Simulation summary

At the r2SCAN level, a Ga atom (bonded to 4 O; 2.80 Å from the defect) at an O vacancy holding two H (charge 0; as two H on metals; the missing O was bonded to 2 Ga and 1 Zn; nearest metals Ga at 2.0 Å, Zn at 2.0 Å, Ga at 2.3 Å, Ga at 3.2 Å and Ga at 3.2 Å) in amorphous Ga-Zn mixed oxide with a molar Ga-to-Zn ratio of 2:1 (remark: such values missed their lab check; a learned potential made the glass) shows a C_Q(⁷¹Ga) of -19.2 MHz and a ηQ of 0.65. At the r2SCAN level, a Ga atom (bonded to 4 O; 3.66 Å from the defect) at an O vacancy holding one H (charge +1; as H on metal; the missing O was bonded to 3 Ga; nearest metals Ga at 1.8 Å, Ga at 2.1 Å, Ga at 2.9 Å, Ga at 3.1 Å and Ga at 3.7 Å) in amorphous Ga-Zn oxide (Ga:Zn = 5:1) (remark: such values missed their lab check; a learned potential made the glass; includes a lasting rearrangement of the glass) shows a C_Q(⁷¹Ga) of 7.8 MHz and a ηQ of 0.25. At the r2SCAN level, a Ga atom (bonded to 4 O; 3.84 Å from the defect) at an O vacancy holding one H (charge -1; as H on metal; the missing O was bonded to 1 In and 2 Ga; nearest metals Ga at 1.8 Å, In at 2.1 Å, Ga at 2.4 Å, In at 3.0 Å and Ga at 3.6 Å) in amorphous In-Ga mixed oxide with a molar In-to-Ga ratio of 1:2 (remark: such values missed their lab check; a learned potential made the glass; it may ionize in a larger cell; metals trap two of the electrons, and in HSE06 such forms are almost never as stable as charge +1) shows a C_Q(⁷¹Ga) of -16.4 MHz and a ηQ of 0.87. According to HSE06 on r2SCAN geometries, a Ga atom (bonded to 4 O; 3.16 Å from the defect) at an O vacancy with one H 2.9 Å away (charge -1; as H on metal; the missing O was bonded to 1 In, 1 Ga and 2 Zn; the metals nearest to the vacant site are Ga at 1.7 Å, In at 1.9 Å, Zn at 2.2 Å, Zn at 2.3 Å and In at 3.6 Å) in amorphous indium gallium zinc oxide with an atomic ratio of In:Ga:Zn = 3:2:1 (remark: such values missed their lab check; a learned potential made the glass; it may ionize in a larger cell; metals trap two of the electrons, and in HSE06 such forms are almost never as stable as charge +1) has a C_Q(⁷¹Ga) of 8.8 MHz. According to r2SCAN, a Ga atom (bonded to 5 O; 2.83 Å from the defect) at interstitial H (charge +1; as a hydroxyl; nearest metals Ga at 2.5 Å, Ga at 2.5 Å, Ga at 2.8 Å, Ga at 2.8 Å and In at 3.0 Å) in amorphous indium gallium zinc oxide with an atomic ratio of In:Ga:Zn = 1:4:1 (remark: such values missed their lab check; a learned potential made the glass) has a C_Q(⁷¹Ga) of 15.9 MHz and a ηQ of 0.59. At the HSE06 on r2SCAN geometries level, a Ga atom (bonded to 5 O; 2.65 Å from the defect) at interstitial H (charge +1; as a hydroxyl; nearest metals Ga at 2.4 Å, Ga at 2.7 Å, Ga at 3.1 Å, Ga at 3.3 Å and Ga at 3.3 Å) in a-Ga₂O₃ (remark: such values missed their lab check; a learned potential made the glass) shows a C_Q(⁷¹Ga) of -21.0 MHz. At the r2SCAN with semicore states level, a Ga atom (bonded to 4 O at 1.82 to 1.86 Å) in amorphous In-Ga mixed oxide with a molar In-to-Ga ratio of 1:5 (defect-free, quenched sample 3) (remark: such values missed their lab check; a learned potential made the glass) shows a C_Q(⁷¹Ga) of -16.2 MHz. At the LAK on r2SCAN geometries level, a Ga atom (bonded to 4 O; 3.97 Å from the defect) at interstitial H (charge -1; as H on metal; nearest metals Zn at 1.6 Å, Zn at 1.8 Å, Ga at 2.8 Å, Zn at 2.9 Å and Zn at 2.9 Å) in amorphous Ga-Zn oxide (Ga:Zn = 1:1) (remark: such values missed their lab check; a learned potential made the glass; usually not the lowest form at this charge; the sign means little, as η is near 1) shows a C_Q(⁷¹Ga) of -21.6 MHz.